Task: estimate the LAK on r2SCAN geometries result for an O atom (bonded to 4 In at 2.11 to 2.28 Å) in amorphous phase of In-Ga-Zn-O with 2:2:1 cation stoichiometry (defect-free, quenched sample 7) (remark: such values missed their lab check; a learned potential made the glass; the sign means little, as η is near 1).
Answer: quadrupole coupling C_Q of ¹⁷O 1.96 MHz

Q: What does hybrid DFT (HSE06) give for Ga on Si's site next to interstitial F in diamond cubic Si in Fd-3m (in its lowest form at each charge)?
A: The change in formation energy at a hydrostatic volume change of -1.5% (charge 0) is 157 meV, the change in formation energy at a hydrostatic volume change of +1.5% (charge 0) is -155 meV, the change in formation energy at -2% biaxial strain in the (001) plane in the most favourable orientation (charge 0) is 246 meV, the change in formation energy at +2% biaxial strain in the (001) plane in the most favourable orientation (charge 0) is -276 meV, the change in formation energy at -1% strain under uniaxial stress along [110] in the most favourable orientation (charge 0) is 21 meV and the change in formation energy at +1% strain under uniaxial stress along [110] in the most favourable orientation (charge 0) is -107 meV.

Task: estimate the HSE06 on r2SCAN geometries result for an O atom (bonded to 2 In and 3 Zn at 2.06 to 2.23 Å) in amorphous indium zinc oxide with an atomic In:Zn ratio of 1:3 (defect-free, quenched sample 2) (remark: such values missed their lab check; a learned potential made the glass).
Answer: quadrupole coupling C_Q of ¹⁷O -1.43 MHz

Q: What does r2SCAN+rVV10 give for one Ne atom in amorphous HfO2 (at one cell's lowest site, centred 2.29 Å from the nearest atom of the undisturbed glass, closest contact Ne to O 2.43 Å, at rest) (remark: a learned potential made the glass)?
A: The harmonic wavenumber of the guest with the glass held still (highest mode) is 270 cm-1, the harmonic wavenumber of the guest with the glass held still (2nd highest mode) is 140 cm-1 and the harmonic wavenumber of the guest with the glass held still (3rd highest mode) is 90 cm-1.

Task: estimate the DFT (r2SCAN) result for an O atom (bonded to 4 Zn; 3.29 Å from the defect) at an O vacancy (charge 0; the missing O was bonded to 2 In and 2 Zn; nearest metals In at 1.4 Å, Zn at 2.2 Å, Zn at 2.6 Å, Zn at 2.6 Å and In at 2.7 Å) in amorphous In-Ga-Zn oxide (In:Ga:Zn = 5:1:6) (remark: such values missed their lab check; a learned potential made the glass; the sign means little, as η is near 1).
Answer: quadrupole coupling C_Q of ¹⁷O -2.86 MHz and field-gradient asymmetry η 0.91

Task: estimate the transition-state theory on optB88-vdW//r2SCAN+rVV10 result for Mo(CO)6 adsorbed on a full inhibitor layer of benzotriazole (bound by benzotriazole + OH* → C6H4N3* + H2O; 2.1 per nm²), less one molecule per cell, on amorphous SiO2 with 4.1 OH per nm² (1.45 nm² cell, gas at 10 Pa) (remark: not checked against measurements; one patch of a glass that a learned potential made; the reference layer relaxed to a lower form; the slab has a lower form; with estimated vibrations).
Answer: log10 of the equilibrium fractional coverage by the intact molecule, ignoring reactions (250 °C) -5.9

Q: What does HSE06 on r2SCAN+rVV10 geometries give for cation-codoped polar orthorhombic Hf0.5Zr0.5O2 containing Gd (6.25% of cation sites) and Ta (6.25% of cation sites) (stress-free, one quasi-random Hf14Zr14Gd2Ta2O64 cell) (remark: not checked against measurements; 4f levels left out)?
A: The calculated band gap (counting any defect levels) is 5.33 eV.

Task: estimate the a collision-limit estimate on ωB97M-V//PBE0-D3(BJ) result for the gas-phase reaction SbH2(NEt2) → SbH2 + NEt2 (remark: not checked against measurements).
Answer: log10 of an upper bound on the high-pressure rate constant in s⁻¹ (200 °C) -2.7, log10 of an upper bound on the high-pressure rate constant in s⁻¹ (300 °C) 1.0 and log10 of an upper bound on the high-pressure rate constant in s⁻¹ (400 °C) 3.5

Q: What does LAK on r2SCAN+rVV10 geometries give for 2H-MoSe2 (P63/mmc) with Ta on 4.17% of the Mo sites (6.7×10²⁰ cm⁻³) (bulk layered crystal, periodic array of neutral dopants, at the undoped r2SCAN+rVV10 lattice, no spin-orbit coupling) (remark: not checked against measurements)?
A: The band velocity relative to the undoped band's (corrected for the array's band folding, at the Fermi surface) is 0.92, the spectral weight kept by the unfolded band (at the Fermi surface) is 78 %, the share of the band on Ta (at the Fermi surface) is 5.4 % and the share of the band on the replaced atom before doping (at the Fermi surface) is 3.2 %.

Q: What does harmonic transition-state theory on r2SCAN+rVV10//rev-vdW-DF2 give for the reaction SiHCl3* → SiHCl2* + Cl* on Si-terminated Mo5Si3(110) (remark: the same calculation in rev-vdW-DF2 missed its lab check on barriers)?
A: The log10 of the forward rate constant in s⁻¹ (200 °C) is 7.9, the log10 of the forward rate constant in s⁻¹ (300 °C) is 8.6, the log10 of the forward rate constant in s⁻¹ (400 °C) is 9.1, the log10 of the backward rate constant in s⁻¹ (300 °C, per site at unit coverages) is -8.3 and the log10 of the reaction probability per collision from the gas (300 °C) is -4.0.

Q: What does DFT (r2SCAN) give for a Zn atom (bonded to 5 O at 2.02 to 2.23 Å) in amorphous phase of In-Ga-Zn-O with 1:1:4 cation stoichiometry (defect-free, quenched sample 2) (remark: such values missed their lab check; a learned potential made the glass)?
A: The quadrupole coupling C_Q of ⁶⁷Zn is 9.5 MHz and the field-gradient asymmetry η is 0.30.

Task: estimate the r2SCAN-D4//PBE0-D3(BJ) result for the gas-phase reaction P(OEt)3 + H2O → P(OH)(OEt)2 + EtOH (remark: not checked against measurements).
Answer: reaction enthalpy at 298 K 8.8 kJ/mol

Task: estimate the LDA on r2SCAN+rVV10 geometries result for an M-phase (P21/c) ZrO2 (-101) film with 8 layers of metal ions and vacuum on both sides (with 1 HCl taken up on each face per 35 Å² cell) (remark: not checked against measurements).
Answer: surface energy (mean of both faces, relative to the crystal and free HCl at 0 K) 0.56 J/m², energy relative to the bulk monoclinic (P21/c) phase and free HCl at 0 K 154.6 meV per cation and energy change from the bare film (per HCl taken up, negative if favorable) -2.113 eV

Q: What does TASK on r2SCAN geometries give for the coherent twin boundary on (111) in BAs in F-43m (a rotation twin, under 3% compressive strain along the plane's normal, counting the work against that constant stress, repeated every 35 Å) (remark: not checked against measurements; a shift away from the gap comes only from the repetition)?
A: The calculated band gap narrowing is -0.041 eV, the valence band edge relative to the perfect crystal's is -0.014 eV and the conduction band edge relative to the perfect crystal's is 0.027 eV.

Q: What does RPBE on rescaled PBEsol geometries give for the step running along the [1-11] direction on the (110) facet of MoSi2 (C11b structure, unreconstructed, one layer high, from the vicinal (2 1 -1) surface with terraces 5.9 Å wide, third lowest-energy edge termination in PBEsol at midway chemical potentials, whose least coordinated atom is Mo with 5 neighbours, with 1 fewer Si atom per period than the crystal and its terraces would have) (remark: such dipoles came out smaller than the few measured ones)?
A: The step dipole moment per period (positive if it lowers the work function) is 0.380 D.

Q: What does PBE0-D3(BJ)//ωB97X-D3(BJ) give for the gas-phase dissociative ionization e⁻ + Ge(NHMe)(NEtMe) → Ge(NHMe)⁺ + NEtMe + 2 e⁻ (remark: not checked against measurements)?
A: The thermochemical threshold energy at 0 K is 9.61 eV.